1. BaOs2P2 (I4/mmm), r2SCAN structure: LAK ⟨v_F⟩ 5.31 ×10⁵ m/s
2. CGe3Y5 (P63/mcm), r2SCAN structure: LAK ⟨v_F⟩ 2.38 ×10⁵ m/s
3. Al4Pt13Y6 (Im-3m), r2SCAN structure: r2SCAN ⟨v_F⟩ 4.84 ×10⁵ m/s
4. Ga3Pt5 (Cmmm), r2SCAN structure, axes c < a < b: r²SCAN + SOC (remark: the lattice has imaginary phonons at 295 K in one or more functionals) ⟨v_F⟩ 6.48 ×10⁵ m/s
5. insizwaite (platinum dibismuthide), r2SCAN structure: PBEsol (remark: without dispersion, so weakly bound layers or chains may lie too far apart) ⟨v_F⟩ 6.70 ×10⁵ m/s
6. Ga12PdY4 (Im-3m), r2SCAN structure: r²SCAN + SOC ⟨v_F⟩ 6.84 ×10⁵ m/s
7. Bi2Pb2Te5 (P-3m1), r2SCAN structure: PBEsol (remark: without dispersion, so weakly bound layers or chains may lie too far apart; its Fermi surface is small, so slight doping could change this greatly; it has a gap, or nearly one, in some functional, so may be no metal) ⟨v_F⟩ 4.70 ×10⁵ m/s
8. Heusler Au2InY (Fm-3m), r2SCAN structure: HSE06 ⟨v_F⟩ 10.5 ×10⁵ m/s
9. Zr3NiO (Cmcm), r2SCAN structure, axes a < c < b: r²SCAN + SOC ⟨v_F⟩ 3.49 ×10⁵ m/s
10. Heusler GaNi2Zr, r2SCAN structure: LAK (remark: the lattice has imaginary phonons at 295 K in one or more functionals) ⟨v_F⟩ 3.45 ×10⁵ m/s
11. Al5Ba3 (P63/mmc), r2SCAN structure: HSE06 ⟨v_F⟩ 4.87 ×10⁵ m/s
12. Ge3Lu3Ni2 (Cmcm), r2SCAN structure, axes a < b < c: HSE06 ⟨v_F⟩ 5.78 ×10⁵ m/s
13. La3Pt2 (R-3), r2SCAN structure: LAK ⟨v_F⟩ 2.58 ×10⁵ m/s
14. B2CRh2Y (I4/mmm), r2SCAN structure: HSE06 ⟨v_F⟩ 7.60 ×10⁵ m/s
15. InPbRh3S2 (R-3m), r2SCAN structure: PBEsol ⟨v_F⟩ 3.71 ×10⁵ m/s
16. Y2B3C2 (Cmmm), r2SCAN structure, axes a < c < b: HSE06 ⟨v_F⟩ 6.88 ×10⁵ m/s
17. I2La2P (P-3m1), r2SCAN structure: r²SCAN + SOC (remark: without dispersion, so weakly bound layers or chains may lie too far apart) ⟨v_F⟩ 5.20 ×10⁵ m/s
18. As2LaRu2 (I4/mmm), r2SCAN structure: r2SCAN ⟨v_F⟩ 5.37 ×10⁵ m/s
19. rock-salt lutetium monotelluride, r2SCAN structure: r²SCAN + SOC (remark: without dispersion, so weakly bound layers or chains may lie too far apart; the lattice has imaginary phonons at 295 K in one or more functionals) ⟨v_F⟩ 8.73 ×10⁵ m/s
20. monoclinic cobalt diantimonide (P21/c), r2SCAN structure, axes b < a < c: PBEsol ⟨v_F⟩ 3.00 ×10⁵ m/s
21. β-strontium disilicide (I41/amd), r2SCAN structure: r²SCAN + SOC ⟨v_F⟩ 6.58 ×10⁵ m/s
22. Pd5Sr (P6/mmm), r2SCAN structure: LAK ⟨v_F⟩ 4.58 ×10⁵ m/s
23. Ir2Lu (Fd-3m), r2SCAN structure: PBEsol ⟨v_F⟩ 3.19 ×10⁵ m/s
24. CdRuY4 (F-43m), r2SCAN structure: LAK ⟨v_F⟩ 1.23 ×10⁵ m/s
25. KSn2 (P63/mmc), r2SCAN structure: HSE06 ⟨v_F⟩ 9.58 ×10⁵ m/s
26. K4Au7Ge2 (R-3m), r2SCAN structure: HSE06 ⟨v_F⟩ 6.24 ×10⁵ m/s
27. MoO6Rh2 (P42/mnm), r2SCAN structure: r2SCAN (remark: it has a gap, or nearly one, in some functional, so may be no metal) ⟨v_F⟩ 1.69 ×10⁵ m/s
28. GaLaNi (P21/c), r2SCAN structure, axes a < b < c: r²SCAN + SOC ⟨v_F⟩ 2.96 ×10⁵ m/s
29. theta-CuAl2 (I4/mcm), r2SCAN structure: r2SCAN ⟨v_F⟩ 12.1 ×10⁵ m/s
30. Hg2Sn2Sr (C2/m), r2SCAN structure, axes b < c < a: r²SCAN + SOC ⟨v_F⟩ 6.53 ×10⁵ m/s
31. CaGeHNi (P4/nmm), r2SCAN structure: r2SCAN ⟨v_F⟩ 5.90 ×10⁵ m/s
32. nickel monosilicide (Pmmn), r2SCAN structure, axes a < b < c: HSE06 ⟨v_F⟩ 8.80 ×10⁵ m/s